First-principles data

Formula	Space group	Case	Theory	Average DOS within approximately ±0.2 eV of the Fermi level [states/eV per atom]
Cd2Mg2S3Te	Pmmm	at a pressure of 2 GPa	r2SCAN+D4	0.054